Simulation summary

According to transition-state theory on rev-vdW-DF2//r2SCAN+rVV10, MoCl5 adsorbed on amorphous SiO<sub>2</sub> with 4.1×10¹⁴ OH/cm² (simulation cell cross-section 1.45 nm²) (remark: not checked against measurements; one patch of a glass that a learned potential made; the slab has a lower form) has an Arrhenius activation energy of molecular desorption at 250 °C of 0.82 eV, a log10 of the rate constant for non-dissociative desorption in s⁻¹ at 150 °C of 8.1, a log10 of the rate constant for non-dissociative desorption in s⁻¹ at 250 °C of 10.0, a log10 of the rate constant for non-dissociative desorption in s⁻¹ at 350 °C of 11.3 and a log10 of the rate constant for non-dissociative desorption in s⁻¹ at 450 °C of 12.1. According to transition-state theory on HSE06-D3(BJ)//r2SCAN+rVV10, dicarbonyl(methylcyclopentadienyl)(nitrosyl)molybdenum adsorbed on a full inhibitor layer of acetic acid (bound by AcOH + OH* → C2H3O2* + H2O; 5.4 per nm²) on amorphous Al<sub>2</sub>O<sub>3</sub> with 7.2×10¹⁴ OH/cm² (simulation cell cross-section 1.11 nm²) (remark: not checked against measurements; one patch of a glass that a learned potential made; the reference layer relaxed to a lower form; the slab has a lower form; with estimated vibrations) has an Arrhenius activation energy of molecular desorption at 250 °C of 0.53 eV, a log10 of the rate constant for non-dissociative desorption in s⁻¹ at 150 °C of 11.5 and a log10 of the rate constant for non-dissociative desorption in s⁻¹ at 250 °C of 12.8. According to transition-state theory on rev-vdW-DF2//r2SCAN+rVV10, MoOCl4 adsorbed on a full inhibitor layer of bis(dimethylamino)dimethylsilane (bound by SiMe2(NMe2)2 → SiC6H17N2* + ½ H2; 2.0 per nm²), less one molecule per cell, on clean Mo(110) surface (simulation cell cross-section 1.54 nm²) (remark: not checked against measurements; with estimated vibrations) has an Arrhenius activation energy of molecular desorption at 400 °C of 5.86 eV, a log10 of the rate constant for non-dissociative desorption in s⁻¹ at 250 °C of -38.9, a log10 of the rate constant for non-dissociative desorption in s⁻¹ at 400 °C of -26.3 and a log10 of the rate constant for non-dissociative desorption in s⁻¹ at 550 °C of -18.3. At the transition-state theory on optB88-vdW//r2SCAN+rVV10 level, bis(cyclopentadienyl)dimethylhafnium adsorbed on amorphous HfO<sub>2</sub> with 6.7×10¹⁴ OH/cm² (simulation cell cross-section 1.19 nm²) (remark: not checked against measurements; one patch of a glass that a learned potential made) shows an Arrhenius activation energy of molecular desorption at 250 °C of 1.22 eV, a log10 of the rate constant for non-dissociative desorption in s⁻¹ at 150 °C of 3.2, a log10 of the rate constant for non-dissociative desorption in s⁻¹ at 250 °C of 6.0, a log10 of the rate constant for non-dissociative desorption in s⁻¹ at 350 °C of 7.9 and a log10 of the rate constant for non-dissociative desorption in s⁻¹ at 450 °C of 9.2. At the transition-state theory on optB88-vdW//r2SCAN+rVV10 level, H2 adsorbed on a full inhibitor layer of acetic acid (bound by AcOH + NH2* → C2H3O2* + NH3; 4.3 per nm²) on a-Si<sub>3</sub>N<sub>4</sub> with 4.3 NH<sub>2</sub>/nm² and 4.3 NH/nm² (simulation cell cross-section 1.16 nm²) (remark: r2SCAN+rVV10 missed its lab check on layers' densities and losses; one patch of a glass that a learned potential made; the slab has a lower form) shows an Arrhenius activation energy of molecular desorption at 250 °C of 0.04 eV, a log10 of the rate constant for non-dissociative desorption in s⁻¹ at 150 °C of 12.2, a log10 of the rate constant for non-dissociative desorption in s⁻¹ at 250 °C of 12.3, a log10 of the rate constant for non-dissociative desorption in s⁻¹ at 350 °C of 12.3 and a log10 of the rate constant for non-dissociative desorption in s⁻¹ at 450 °C of 12.3. According to transition-state theory on r2SCAN+rVV10, HfCl4 adsorbed on a full inhibitor layer of hexanethiol (bound by HexSH → C6H13S* + ½ H2; 6.1 per nm²), less one molecule per cell, on clean W(110) surface (simulation cell cross-section 1.48 nm²) (remark: not checked against measurements; the reference layer relaxed to a lower form; with estimated vibrations) has an Arrhenius activation energy of molecular desorption at 250 °C of 0.36 eV, a log10 of the prefactor of molecular desorption in s⁻¹ at 250 °C of 16.5, a log10 of the rate constant for non-dissociative desorption in s⁻¹ at 150 °C of 12.2 and a log10 of the rate constant for non-dissociative desorption in s⁻¹ at 250 °C of 13.0. According to transition-state theory on r2SCAN+rVV10, bis(ethylcyclopentadienyl)ruthenium adsorbed on a full inhibitor layer of iodoethane (bound by EtI → C2H5* + I*; 2.7 per nm²) on clean Cu(111) surface (simulation cell cross-section 1.48 nm²) (remark: not checked against measurements; with estimated vibrations) has an Arrhenius activation energy of molecular desorption at 250 °C of 0.61 eV, a log10 of the prefactor of molecular desorption in s⁻¹ at 250 °C of 18.2, a log10 of the rate constant for non-dissociative desorption in s⁻¹ at 150 °C of 10.9 and a log10 of the rate constant for non-dissociative desorption in s⁻¹ at 250 °C of 12.3. According to transition-state theory on HSE06-D3(BJ)//r2SCAN+rVV10, H2O adsorbed on a full inhibitor layer of ethanol (bound by EtOH + OH* → C2H5O* + H2O; 4.1 per nm²) on amorphous TiO2 with 4.1 OH per nm² (1.46 nm² cell) (remark: r2SCAN+rVV10 missed its lab check on layers' densities and losses; one patch of a glass that a learned potential made) has an Arrhenius activation energy of molecular desorption at 250 °C of 0.67 eV, a log10 of the rate constant for non-dissociative desorption in s⁻¹ at 150 °C of 8.6, a log10 of the rate constant for non-dissociative desorption in s⁻¹ at 250 °C of 10.2, a log10 of the rate constant for non-dissociative desorption in s⁻¹ at 350 °C of 11.2 and a log10 of the rate constant for non-dissociative desorption in s⁻¹ at 450 °C of 12.0.